Simulation summary

Compound & System & Functional & Remark & Result \\
\hline
baddeleyite-type HfO$_2$ & $\mathrm{Sr_{Hf}}$ defect, charge -1, spin 1/2, about C1 symmetry, nucleus: Hf with 7 O at 2.02 to 2.43 Å, 2.02 Å from the atom with the most spin & r²SCAN on HSE06 geometries & this charge is never the stable one & local spin population from Voronoi analysis -0.014 electrons \\
OH-terminated α-cristobalite SiO$_2$(101) with 4.9 single Si-OH groups per nm² & band of the Si-O stretch of O bonded to Hf and Si (one mode per cell) at the reacting site after the step O-H* + HfCp(NMe2)3 → O-Hf(NMe2)3* + CpH, computational cell 1.6 nm² in area & r²SCAN+rVV10 & such values missed their lab check in r2SCAN+rVV10; the product may have lower forms & harmonic vibrational frequency 1074 cm⁻¹; harmonic freq. (deuterated, H → D) 1066 cm⁻¹ \\